Calculated properties

Compound, Functional, Remark, Adatom–Mo bond length (shortest) at the lowest-barrier diffusion transition state [Å], "Transition-state height above the clean surface's topmost atom, for the lowest-barrier hop [Å]", Bader charge at the saddle point of the lowest-barrier hop [e], Unsigned Hirshfeld spin moment of the adatom in the transition state for the easiest hop [μ_B]
single Ru adatom on In-substituted Mo(110) (In in 1/4 of the top layer), r²SCAN+rVV10, the added element's arrangement is assumed, 2.14, 1.33, -0.41, 0.00